When Ru [Fm-3m, cubic] ((111)[11-2] shear at a constant hydrostatic pressure of 4 GPa, other stress components relaxed, stress and strain relative to the hydrostatic state) is calculated with r²SCAN (remark: past the first instability in r2SCAN), the lowest phonon frequency at 10.5% shear strain (small-supercell wavevectors, translational modes excluded, negative if imaginary) is -1.15 THz, the lowest phonon frequency at 14% shear strain (small-supercell wavevectors, translational modes excluded, negative if imaginary) is -3.02 THz and the lowest phonon frequency at 21% shear strain (small-supercell wavevectors, translational modes excluded, negative if imaginary) is -5.29 THz.